Simulation summary

Formula & System & Method & Remark & Result \\
\hline
vacancy left by removing one Ru atom from the Al/Ru-terminated (110) surface of Os$_{2}$Al$_{3}$-type Ru$_{2}$Al$_{3}$ & surface reconstruction not considered & r2SCAN & this method missed its lab check on pure metals' adatoms; a lower path may exist; uses lower magnetic states in which it wasn't relaxed; this ideal face wouldn't be stable in equilibrium & energy barrier to migration at right angles to [$\bar{1}$10] 2.78 eV; E$_{f}$ + E$_{m}$, diffusion ⊥ [$\bar{1}$10], stoichiometric, 300 °C 3.25 eV \\
Ge–H bond scission by OH⁻(aq) in the GeH(GeH$_{3}$)$_{2}$-H cluster model of germanium & no further explicit waters, etchant at 1 mol/L, direct path with no adduct & DLPNO-CCSD(T)/CBS//B3LYP-D4 plus ωB97M-V/SMD solvation & this method missed its lab check; with so few waters the separated reactants lie too high, so the etchant seems too reactive & free energy of the pre-reaction complex with respect to the isolated reactants at 25 °C 15.0 kJ/mol; G(intermediate) − G(separated reactants) at 25 °C (bond broken, new group on the center) 80.0 kJ/mol; Gibbs free energy of the second transition state (H transfer) relative to the separated reactants at 25 °C 81.1 kJ/mol; relative Gibbs energy of the post-reaction complex (25 °C, separated reactants as zero) 5.8 kJ/mol \\
single Zr-for-Al substitution in the terminating Al plane of RuAl(100) & - & rev-vdW-DF2 & - & signed vertical distance of Zr above the clean slab's top atoms 0.28 angstrom; Zr displacement from the ideal lattice site 0.28 angstrom; distance from the zirconium atom to its nearest ruthenium neighbor 2.59 angstrom; distance from the zirconium atom to its nearest aluminum neighbor 3.07 angstrom; Bader charge of the zirconium atom 1.22 e; maximum displacement of the host atoms 0.07 angstrom \\
dimerized Si(100) (2×1) with a monolayer of Cl, one on each dimer atom & surface Si atom (bonded to Cl and 2 Si, and to C of the adsorbate; 1.7 Å below the adsorbate-free surface's top heavy atom) beside reacted acetone (inserted into a surface Si-Si bond), adsorption density 0.85 nm⁻² & PBEsol ΔSCF on r2SCAN+rVV10 geometries & other products may be lower & binding energy E$_{b}$ of the silicon 2p3/2 level with respect to the vacuum level of the surface without adsorbates (calibrated to one measured line) 105.85 eV; ΔBE(Si 2p3/2) vs. the substrate peak 0.85 eV \\
Sr-for-Hf substitution at the (010)-plane 180° ferroelectric domain wall in o-phase (Pca2_1) Hf$_{0.5}$Zr$_{0.5}$O$_{2}$ & Pbca-like wall with tetragonal mode reversed and polar layers in registry, layered cation order along c, q = -2, defect at (0, 0, 0) in the nonpolar parent cell, one defect per 53 Å² of wall & r2SCAN on r2SCAN+rVV10 geometries & not checked against measurements; uncorrected for its images' field, which can attract the wall & E$_{bind}$ (defect–wall, positive when attractive) 0.107 eV; magnitude of ΔE between the domains on either side of the wall 0.000 eV \\
gas-phase reaction Mo(NEtMe)4 → Mo(NEtMe)3 + NEtMe & - & PBE0-D3(BJ) & - & reactant Mo-N distance to the leaving group 1.934 angstrom; total Wiberg-Mayer bond order to the dissociating ligand 0.99; relaxed force constant of the dissociating bond 341 N/m; net Bader charge on the leaving group in the reactant -0.47 e; vertical electronic dissociation energy (unrelaxed fragments) 376 kJ/mol \\
4-layer stack of BN in Ab Bc Ab Bc stacking & stacking listed bottom to top, anions in uppercase & optB86b-vdW & not checked against measurements & site-averaged electrostatic potential difference φ_2 − φ_1 (layers indexed bottom to top) 156.8 mV; site-averaged electrostatic potential difference φ_3 − φ_2 (layers indexed bottom to top) -134.1 mV; site-averaged electrostatic potential difference φ_4 − φ_3 (layers indexed bottom to top) 112.4 mV \\
Co(acac) adsorbed on Al/Co-terminated CoAl(110) & acac: acetylacetonate & rev-vdW-DF2 & the program warned about an electronic state & net atoms-in-molecules (AIM) charge of the adsorbate -1.32 e; change in work function due to adsorption of one adsorbate per 0.91 nm² -0.88 eV; highest-frequency harmonic mode of the adsorbate 3038 cm^-1 \\